a-InGaZnO<sub>4</sub> (cooling rate 270 K/ps), Ga atom (bonded to 4 O; to 5 O without the defect; 2.36 Å from the defect) at an O vacancy (charge 0; the missing O was bonded to 2 In and 1 Ga; nearest metals In at 1.7 Å, In at 2.1 Å, Ga at 2.4 Å, Ga at 3.1 Å and Ga at 3.4 Å) / DFT (r2SCAN) (remark: not checked against measurements; a learned potential made the glass; the structure isn't a minimum in HSE06; with the core hole its sign may differ) / initial-state Ga 1s core-level shift (CLS) from the mean Ga binding energy in the defect-free film: 0.52 eV / defect-induced initial-state shift in the Ga 1s binding energy of the same atom: 0.45 eV